| Formula | Symmetry | Functional | Remark | Volume [Å3/atom] |
|---|---|---|---|---|
| Ta₅W₄Pt | P4/mmm | EAM (force field) | - | 16.9 |
| Sr2IrCd2 | C2/m | DFT (r2SCAN) | - | 28.5 |
| InSb3Se6 | P21/m | MACE-MPA-0 (machine-learned potential) | - | 30.6 |
| FeCo₆Ni₅ | Immm | DFT (PBEsol) | - | 10.5 |
| BaPdTe | I4₁md | PET-OMat-S (machine-learned potential) | - | 30.2 |
| Hf₂AgZn₂ | P4/mbm | r²SCAN+rVV10 | - | 17.5 |
| CsRb2TaS2Se2 | Fmm2 | MACE-MPA-0 (machine-learned potential) | - | 36.9 |
| La₄Zn₂In | R-3m | DFT (r2SCAN) | - | 29.8 |
| LaNiSb | P6₃/mmc | MACE-MPA-0 (machine-learned potential) | - | 24.0 |
| Rh5Co | P-3m1 | DFT (PBEsol) | - | 13.1 |
| Nb₂VCr | C2 | PET-OMat-S (machine-learned potential) | doubtful | 15.5 |
| MnRuRh₂Ga₂ | Cm | hybrid DFT (HSE06) | - | 13.7 |
| ZrTi3MoC4 | Cm | MACE-MPA-0 (machine-learned potential) | - | 11.9 |
| KTlAu₂I₄ | I222 | DFT (r2SCAN) | - | 39.5 |
| Nb₆ON₅ | I4/mmm | DFT (PBEsol) | - | 12.5 |
| ordered InTe₀.₅S₀.₅ | Ima2 | rSCAN | - | 29.9 |